initially bare Si(100), with buckled dimers (p(2×2)), after adsorbing 6.8 HCl per nm², removal of one surface atom as SiCl2(g), 1.18 nm² cell | RPBE//r2SCAN+rVV10 (remark: not checked against measurements; a rebuilt layer, which a real surface needn't reach; an upper bound) | ΔE_removal at the most favorable site found, with any ligands drawn from the surface 1.04 eV